With r²SCAN, we obtain for the (111) facet of Cu3Mn in Pm-3m, cubic a work function of 4.57 eV.